First-principles data

* Mg3O8V2Zn (#166): PBEsol largest local magnetic moment (spin contribution) 0.962 Bohr magnetons
* CoPrSi (#129): HISS largest local magnetic moment (spin contribution) 2.071 Bohr magnetons
* Hg2MgMn2Te5 (#8), cell parameters taken from MgCd2Hg2Te5: r2SCAN largest local magnetic moment (spin contribution) 4.442 Bohr magnetons
* ClF3Ti (#221): r2SCAN largest local magnetic moment (spin contribution) 0.444 Bohr magnetons
* Cl2F2KTi (#123): HSE06 largest local magnetic moment (spin contribution) 0.909 Bohr magnetons
* InMnRh2 (#123), UUD spin structure: optPBE-vdW largest local magnetic moment (spin contribution) 3.690 Bohr magnetons, energy difference ΔE with respect to the FM-initialised solution 22.66 meV per Mn atom
* CsK2RhO2 (I4/mmm), +1% biaxial strain in the (001) plane: HSE06 largest local magnetic moment (spin contribution) 1.465 Bohr magnetons, strain energy per atom 0.471 meV atom⁻¹, direction-averaged in-plane stress σip (positive for tension) 0.419 GPa
* Ba2CoNPt (#123), cell parameters taken from Ca2CoPtN: TM (remark: doubtful) largest local magnetic moment (spin contribution) 0.098 Bohr magnetons
* LiUO3 (R-3c): PBEsol (remark: doubtful) largest local magnetic moment (spin contribution) 0.847 Bohr magnetons
* F2NiPt (#166), biaxially strained by +3.6% in the (0001) plane: HSE06 largest local magnetic moment (spin contribution) 1.753 Bohr magnetons
* alpha-MnMoO4-type CrVO4 (C2/m): LDA+U largest local magnetic moment (spin contribution) 2.749 Bohr magnetons; vs experimental value: CrVO4 (CrVO4 type, Cmcm): ordered moment 2.1 μB (for Cr, neutron diffraction)
* ferrous chloride, two-dimensional crystal, cell parameters taken from CuCl2: r2SCAN largest local magnetic moment (spin contribution) 3.601 Bohr magnetons
* CaMnNa2O8P2 (#164): revTPSS largest local magnetic moment (spin contribution) 4.476 Bohr magnetons
* AgGdOS (#129): optB86b-vdW+U largest local magnetic moment (spin contribution) 6.844 Bohr magnetons
* Ca3FeN3 (#63): r2SCAN largest local magnetic moment (spin contribution) 2.288 Bohr magnetons
* Br6K2NaU (#225): HSE06 largest local magnetic moment (spin contribution) 2.738 Bohr magnetons
* NiRuF6 (P312): HSE06 largest local magnetic moment (spin contribution) 1.802 Bohr magnetons
* F6GaKNi (#149), UUD spin structure: r2SCAN largest local magnetic moment (spin contribution) 1.778 Bohr magnetons, energy relative to the FM-initialized state -0.193 meV per Ni atom
* CrF6Ni (#148): r²SCAN+rVV10 largest local magnetic moment (spin contribution) 1.823 Bohr magnetons
* Mo2O7Y2 pyrochlore, at 5 GPa: HSE06 largest local magnetic moment (spin contribution) 1.794 Bohr magnetons
* Cs2KVBr6 (Fm-3m), spins alternating (001) planes: HSE06 largest local magnetic moment (spin contribution) 1.928 Bohr magnetons
* NpO2F2 (R-3m), +3% uniaxial strain along [11-20], other dimensions held: BEEF-vdW largest local magnetic moment (spin contribution) 1.108 Bohr magnetons, strain energy per atom 5.282 meV atom⁻¹, longitudinal stress in uniaxial tension (+) or compression (−) 3.659 GPa
* C4H12Br4CuN2 (#15), at 6 GPa: r²SCAN+D3(BJ) largest local magnetic moment (spin contribution) 0.479 Bohr magnetons
* C4CrSiTi2 (#156): HSE06 largest local magnetic moment (spin contribution) 2.324 Bohr magnetons